compound	symmetry	case	functional	remark	result
In-Zn-O in the amorphous phase (In:Zn at. ratio 1:3)	-	Zn atom (with a share of the trapped electrons; neighbours O at 1.96 and 1.98 Å; nearest metal Zn at 2.53 Å; 1.5 Å from the defect) at an O vacancy (charge 0; the missing O was bonded to 4 Zn; nearest metals Zn at 1.2 Å, Zn at 1.5 Å, Zn at 2.6 Å, Zn at 3.0 Å and Zn at 3.0 Å)	r2SCAN	not checked against measurements; a learned potential made the glass; it may ionize in a larger cell; includes a lasting rearrangement of the glass; with the core hole its sign may differ	initial-state Zn 1s core-level binding energy shift relative to the Zn average in the defect-free film 1.08 eV; initial-state zinc 1s core-electron binding energy minus that of the same atom without the defect 0.97 eV
diamond (C)	-	Be_C-Mg_C pair, charge -1, spin 1/2, about Cs symmetry, nucleus: C with 3 C at 1.49 to 1.51 Å and 1 Mg at 1.94 Å, 2.83 Å from the atom with the most spin, mean of 2 alike	HSE06	-	¹³C hyperfine A-tensor eigenvalue closest to zero 19.1 MHz; A(¹³C) principal value (second largest in magnitude) 19.5 MHz; ¹³C hyperfine tensor eigenvalue with the largest absolute value 55.4 MHz; core contribution to A_iso(¹³C) -13.2 MHz
(0001)-oriented wurtzite Zn0.67Mg0.33O between shorted (111)-oriented palladium electrodes	-	8 cation layers thick, ordered alloy with minority cations in zigzag chains, fcc Pd strained to match the film, abrupt interfaces, single domain	LDA on r2SCAN+rVV10 geometries	the same calculation in r2SCAN+rVV10 missed its lab check; sensitive to spin; includes any change in the interface's bonding	change in electron Schottky barrier height on polarization reversal (P away from minus toward the electrode) -0.19 eV
first activated complex in the rupture of the In-As bond of the InAs model cluster In(OH)2(H2O)-AsH2 by H2O in aqueous medium	-	no further explicit waters, etchant at 1 mol/L, hydrolysis; at this point: 2 H transfers	ωB97M-V/SMD//B3LYP-D4	-	WBI(In–As_leaving) 0.73; partial charge on the central In from IAO population analysis 1.42 e; charge of the departing As atom in the intrinsic atomic orbital basis 0.04 e
aniline adsorbed on fluorinated anatase TiO2(001), with 4.7 terminal F per nm²	-	intact molecule, surface coverage 0.78 nm^-2	r2SCAN+rVV10	the real surface's reconstruction is left out	net Bader charge of the adsorbate 0.21 e; vacuum energy level shift on adsorption -1.00 eV
Ni(Me-amd)2 adsorbed on Al/Ni-terminated NiAl(110) precovered with 5.5 C2H5 per nm²	-	1.64 nm² cell, Me-amd: N,N'-dimethylacetamidinate	rev-vdW-DF2	the layer rearranges into a lower form than its reference	net Bader charge of the adsorbate 0.19 e; work function change upon adsorption, ΔΦ -0.21 eV; maximum harmonic vibrational wavenumber of the adsorbate 3049 cm-1
bare Pt(111) substrate	-	ordered monolayer of the alcohol C18H38O (R-OH → RO* + ½ H2, R = octadecyl), 5 molecules per square nanometre, with 1 in the computational cell	rev-vdW-DF2	not checked against measurements	average reaction energy per adsorbate (uncoated surface and gas as reference, negative = favourable) -1.02 eV; area-normalized reaction energy with respect to the uncoated substrate and the vapor (negative values favorable) -5.1 eV/nm²; bare-surface work function Φ_0 5.99 eV
the reaction H2O* → OH* + H* on Ir(111) precovered with 7.8 Cl per nm²	-	1.03 nm² cell	optB88-vdW//rev-vdW-DF2	the same calculation in rev-vdW-DF2 missed its lab check on clean surfaces' barriers; the layer rearranges into a higher form than its reference, and a lower one may exist; the search may have missed a lower arrangement of the layer	barrier height from the adsorbed reactant to the transition state 1.54 eV; reverse activation barrier from the separately adsorbed products 0.41 eV; apparent activation energy relative to the gas-phase reactant 0.67 eV; difference in gas-referenced transition-state energy between the covered and clean surfaces (covered − clean) 0.39 eV
the reactant complex of the gas-phase oxidative addition RhCp + H2S → RhHCp(SH)	-	triplet	ωB97X-D3(BJ)	-	ΔS with respect to the free reactants at 298 K and 1 bar -118.8 J/(mol K); q_Hirshfeld (first reactant fragment) -0.13 e; sum of atomic spin populations over the first reactant 1.92
the reaction SiH3Cl* → SiH3* + Cl* on Ni-terminated δ-Ni2Si(100) (axes b < a < c) precovered with 5.7 Cl per nm²	-	1.05 nm² cell	harmonic transition-state theory on rev-vdW-DF2	this method missed its lab check on clean surfaces' barriers; the layer rearranges into a higher form than its reference, and a lower one may exist; the barrier may be too high, as the path starts above the reactants' lowest state	log10 k_fwd (s⁻¹) at 200 °C 8.6; log10 k_fwd (s⁻¹) at 300 °C 9.3; log10 k_fwd (s⁻¹) at 400 °C 9.8
reaction Cu(P(CH3)3)(Cp)* → Cu(P(CH3)3)* + (Cp)* on Al-terminated θ-CuAl2(001) precovered with 16.4 H per nm²	-	lateral cell area: 1.83 nm²	rev-vdW-DF2	this method missed its lab check on clean surfaces' barriers; the saddle has no imaginary mode on a rigid slab; the surface itself rearranges; may include a further rebuilding of the surface; any barrier to entering the layer is left out	apparent activation energy relative to the gas-phase reactant -0.61 eV
Ru(acac)3* → Ru(CH3C(O)CHC(CH2)O)(acac)2* + H* step on ruthenium (0001) bearing 13.2 adsorbed Al atoms per nm²	-	1.59 nm² cell, acac: acetylacetonate	optB88-vdW//rev-vdW-DF2	the same calculation in rev-vdW-DF2 missed its lab check on clean surfaces' barriers; the surface itself rearranges; the search may have missed a lower arrangement of the layer	barrier height from the adsorbed reactant to the transition state 0.75 eV
4H-SiC	-	point defect Nb_Si, 4H polytype, charge -1, spin 1, on the quasi-cubic site of Si, about C3v symmetry, nucleus: Nb with 5 C at 2.08 to 2.78 Å, part of the defect and with the most spin	HSE06	transition-metal guests' couplings missed their lab check; the orbital term is left out, and may be large	dipolar ⁹³Nb hyperfine coupling T (A∥ = A_iso + 2T) 22.2 MHz
polar o-phase (Pca21) Hf0.5Zr0.5O2 (100) film with 6 layers of metal ions and vacuum on both sides	-	polar axis c, alternating Hf and Zr cation planes, 1×2 surface supercell, unpassivated, 1 Mg_Hf + 1 V_O per 51 Å² cell, dopants in the middle layers	r2SCAN on r2SCAN+rVV10 geometries	not checked against measurements; the doped film is only metastable; includes a rearrangement of a face	ΔE_sol for host + rock-salt MgO → Mg-doped host + monoclinic HfO2 1.453 eV per Mg
bare monoclinic ZrO2(-111)	-	reaction GaMe3 → GaMe2* + Me* (dissociative adsorption), 1.33 nm² cell	r2SCAN+rVV10	-	ε_HOMO of the starting slab relative to the vacuum level -6.88 eV; lowest unoccupied eigenvalue of the slab prior to the step (E_vac = 0) -2.72 eV; dipole change Δp along the outward normal, adsorbed products vs. surface before the step -0.12 e Å
PtSi	Pnma	freestanding [001]-oriented nanowire, 0.95 nm in diameter,, wire stoichiometry Pt14Si14, 28 atoms in the 1D unit cell, temperature 300 K, axial current flow	PBEsol + non-self-consistent spin-orbit coupling on rescaled r2SCAN geometries	not checked against measurements; partly reconstructed from the ideal cut; gapped, so only thermal carriers conduct and the value is very unsure	ballistic conductance 0.660 G₀; Sharvin conductance per unit area 0.0727 ×10¹⁵ S/m²; area-normalized ballistic conductance relative to bulk 0.186; fraction of bulk conductivity at the same constant scattering time 0.0373